When the face-centered cubic Ag(110)/tetragonal AlGaAs2(100) [zincblende (110)] contact, lattice match 4 is calculated with r2SCAN+rVV10 with HSE06 band edges (remark: this method failed a lab check: a barrier's change between two metals on one substrate), the n-type barrier height is 1.08 eV and the p-type barrier height is 0.668 eV.
We ran r2SCAN+rVV10 with HSE06 band edges on the hexagonal Ru(0001)/hexagonal Sc2O2S(0001) contact (remark: this method failed a lab check: a barrier's change between two metals on one substrate) and found that its n-type barrier height is 1.19 eV and its p-type barrier height is 2.06 eV.
When the cubic Fe(110)/cubic CdTe(110) contact, lattice match 2 is calculated with r2SCAN+rVV10 with HSE06 band edges (remark: this method failed a lab check: a barrier's change between two metals on one substrate), the n-type barrier height is -0.0206 eV and the p-type barrier height is 1.31 eV. Experimentally, Fe on CdTe has a Schottky barrier for electrons of 0.78 eV (300 K, n-type; average where reported values spread).
We ran r2SCAN+rVV10 with HSE06 band edges on the cubic MgAu(110)/monoclinic As2Te3(201) contact (remark: this method failed a lab check: a barrier's change between two metals on one substrate) and found that its n-type barrier height is 0.240 eV and its p-type barrier height is 0.425 eV.
We ran r2SCAN+rVV10 with HSE06 band edges on the hexagonal TaSi2(10-10)/orthorhombic Ca3SiO(001) contact (remark: this method failed a lab check: a barrier's change between two metals on one substrate) and found that its n-type barrier height is 0.740 eV and its p-type barrier height is -0.187 eV.
We ran r2SCAN+rVV10 with HSE06 band edges on the cubic HfN(100)/chalcopyrite AgInTe2(110) contact, lattice match 2 (remark: this method failed a lab check: a barrier's change between two metals on one substrate) and found that its n-type barrier height is -0.144 eV and its p-type barrier height is 0.940 eV.
We ran r2SCAN+rVV10 with HSE06 band edges on Pm-3m ScAl3(110) on Ima2 Sr2In2O5(100) (remark: this method failed a lab check: a barrier's change between two metals on one substrate) and found that its n-type barrier height is 0.339 eV and its p-type barrier height is 1.96 eV.
We ran r2SCAN+rVV10 with HSE06 band edges on Ru(0001) on Nb2O5(110) (B-type pentoxide structure) and found that its n-type barrier height is 0.969 eV.